{"formula": "gas-phase reaction BCl3(py) → BCl3 + pyridine", "case": "py: pyridine", "xc": "PBE0-D3(BJ)", "B-N bond length to the leaving ligand in the reactant [Å]": 1.615, "total Wiberg-Mayer bond order to the leaving ligand": 0.72, "relaxed force constant (1/compliance constant) of the scissile bond [N/m]": 212, "net charge on the dissociating ligand in the undissociated reactant from Bader analysis [e]": 0.08, "electronic dissociation energy to unrelaxed fragments [kJ/mol]": 248}
{"formula": "gas-phase reaction BF3(NH3) → BF3 + NH3", "xc": "PBE0-D3(BJ)", "B-N bond length to the leaving ligand in the reactant [Å]": 1.670, "total Wiberg-Mayer bond order to the leaving ligand": 0.59, "relaxed force constant (1/compliance constant) of the scissile bond [N/m]": 146, "net charge on the dissociating ligand in the undissociated reactant from Bader analysis [e]": 0.12, "electronic dissociation energy to unrelaxed fragments [kJ/mol]": 198}
{"formula": "gas-phase reaction B(NH2)(NMe2)2 → B(NH2)(NMe2) + NMe2", "xc": "PBE0-D3(BJ)", "B-N bond length to the leaving ligand in the reactant [Å]": 1.435, "total Wiberg-Mayer bond order to the leaving ligand": 1.11, "relaxed force constant (1/compliance constant) of the scissile bond [N/m]": 523, "net charge on the dissociating ligand in the undissociated reactant from Bader analysis [e]": -0.75, "electronic dissociation energy to unrelaxed fragments [kJ/mol]": 473}
{"formula": "gas-phase reaction BCl2(NC4H8) → BCl2 + NC4H8", "case": "NC4H8: pyrrolidino", "xc": "PBE0-D3(BJ)", "B-N bond length to the leaving ligand in the reactant [Å]": 1.381, "total Wiberg-Mayer bond order to the leaving ligand": 1.33, "relaxed force constant (1/compliance constant) of the scissile bond [N/m]": 692, "net charge on the dissociating ligand in the undissociated reactant from Bader analysis [e]": -0.67, "electronic dissociation energy to unrelaxed fragments [kJ/mol]": 541}
{"formula": "the gas-phase reaction B(NH2)(NMe2)2 → B(NMe2)2 + NH2", "xc": "PBE0-D3(BJ)", "B-N bond length to the leaving ligand in the reactant [Å]": 1.427, "total Wiberg-Mayer bond order to the leaving ligand": 1.17, "relaxed force constant (1/compliance constant) of the scissile bond [N/m]": 550, "net charge on the dissociating ligand in the undissociated reactant from Bader analysis [e]": -0.75, "electronic dissociation energy to unrelaxed fragments [kJ/mol]": 537}
{"formula": "gas-phase reaction BMe2(NHiPr) → BMe2 + NHiPr", "xc": "PBE0-D3(BJ)", "B-N bond length to the leaving ligand in the reactant [Å]": 1.399, "total Wiberg-Mayer bond order to the leaving ligand": 1.37, "relaxed force constant (1/compliance constant) of the scissile bond [N/m]": 632, "net charge on the dissociating ligand in the undissociated reactant from Bader analysis [e]": -0.72, "electronic dissociation energy to unrelaxed fragments [kJ/mol]": 565}
{"formula": "the gas-phase reaction BF3(NHMe2) → BF3 + HNMe2", "xc": "PBE0-D3(BJ)", "B-N bond length to the leaving ligand in the reactant [Å]": 1.656, "total Wiberg-Mayer bond order to the leaving ligand": 0.61, "relaxed force constant (1/compliance constant) of the scissile bond [N/m]": 172, "net charge on the dissociating ligand in the undissociated reactant from Bader analysis [e]": 0.12, "electronic dissociation energy to unrelaxed fragments [kJ/mol]": 243}
{"formula": "gas-phase reaction B(NEtMe)3 → B(NEtMe)2 + NEtMe", "xc": "PBE0-D3(BJ)", "B-N bond length to the leaving ligand in the reactant [Å]": 1.437, "total Wiberg-Mayer bond order to the leaving ligand": 1.12, "relaxed force constant (1/compliance constant) of the scissile bond [N/m]": 522, "net charge on the dissociating ligand in the undissociated reactant from Bader analysis [e]": -0.75, "electronic dissociation energy to unrelaxed fragments [kJ/mol]": 479}